Calculated properties

We ran r2SCAN meta-GGA on AlTb (Pbcm) and found that its terbium 5d density of states at the Fermi energy per eV per terbium atom is 0.73 and its aluminum 3p density of states at the Fermi energy per eV per aluminum atom is 0.20. We ran r2SCAN+rVV10 shifted to the HSE06 gap on Sr4BiAsO (I4mm) and found that its zero-frequency electronic refractive index is 2.71, its ε_∞ is 7.35, its index of refraction n for 589 nm light is 3.27, its birefringence Δn at long wavelengths is 0.065, its birefringence at 589 nm is 0.250 and its direct-transition absorption onset at α = 1 × 10⁴ cm⁻¹ is 1.73 eV. When Pd2Au4Bi3 (C2/m) is calculated with r2SCAN meta-GGA, the average net Bader charge per Pd atom is -0.21 e, the average net Bader charge per Au atom is -0.39 e and the average net Bader charge per Bi atom is 0.66 e. When Ga₂Nb₃Ti (Cmmm) is calculated with r2SCAN meta-GGA, the interband ε_2 at 0.5 eV is 89, the interband ε_2 at 0.75 eV is 57, the interband ε_2 at 1 eV is 47, the interband ε_2 at 1.25 eV is 36, the interband ε_2 at 1.5 eV is 29 and the interband ε_2 at 2 eV is 22.